Computed values

We ran PBEsol+DMFT on a (001)-oriented Nb1 O4 V1 surface in I41/a (7.6 Å thick) and found that its largest lasting moment of a d shell in the paramagnet is 1.924 μB and its largest instantaneous moment of a d shell is 2.126 μB.
When a (001)-oriented Co1 Mg2 Sc2 surface in I4/mmm (10.0 Å thick) is calculated with PBEsol+DMFT, the largest lasting moment of a d shell in the paramagnet is 0.431 μB, the largest instantaneous moment of a d shell is 1.475 μB and the mass enhancement of the quasiparticles is 1.485.